Calculated properties

Crystal & System & Theory & Remark & Result \\
\hline
Ru(0001), with a quarter layer of O in hcp hollows (2×2) & F atom (in C4F5; bonded to C; F-C 1.39 Å; one of 3 alike) of reacted hexafluorobutadiene (split into F (on Ru) and C4F5 (on O and Ru)), coverage 0.99 per nm² & r²SCAN ΔSCF on r²SCAN+rVV10 geometries & not checked against measurements; other products may be lower & core-level F 1s binding-energy shift (relative to F bonded to C in gaseous C4F6, a weighted mean over 6 such atoms, after adding the adsorbate-free surface's work function) -3.60 eV; initial-state part of the F 1s shift (relative to F bonded to C in gaseous C4F6, a weighted mean over 6 such atoms, after adding the adsorbate-free surface's work function) -0.81 eV; final-state (screening) part of the F 1s shift (relative to F bonded to C in gaseous C4F6, a weighted mean over 6 such atoms, after adding the adsorbate-free surface's work function) -2.79 eV \\
bare, unpassivated (101) surface of the anatase polymorph of TiO$_{2}$ & F atom (bonded to C; one of 7 alike) of intact adsorbed octafluorocyclobutane, surface coverage 0.86 nm⁻² & PBEsol ΔSCF on r²SCAN+rVV10 geometries & not checked against measurements & ΔBE(F 1s) vs. F bonded to C in C$_{4}$F$_{8}$(g) -0.57 eV \\
pristine (-111) facet of m-HfO$_{2}$ & F atom (bonded to Xe) of intact adsorbed XeF2, surface coverage 0.76 nm⁻² & r²SCAN ΔSCF on r²SCAN+rVV10 geometries & not checked against measurements; at best metastable, as a reacted form is lower; less sure, as electrons probably drifted into a level that the hole pulls down & ΔBE(F 1s) vs. F bonded to Xe in XeF$_{2}$(g) -0.73 eV; final-state term of ΔBE(F 1s) vs. gas-phase XeF$_{2}$ (reference F bonded to Xe) -2.10 eV \\
bare MgO (100) substrate & F atom (in FN; bonded to N, and to Mg of the surface) of reacted NF3 (split into FN (on Mg and O) and 2 × F (on Mg)), surface coverage 0.71 nm⁻² & r²SCAN ΔSCF on r²SCAN+rVV10 geometries & not checked against measurements; other products may be lower; less sure, as electrons probably drifted into a level that the hole pulls down & ΔBE(F 1s) vs. F bonded to N in NF$_{3}$(g) -5.31 eV; final-state term of ΔBE(F 1s) vs. gas-phase NF$_{3}$ (reference F bonded to N) -2.67 eV \\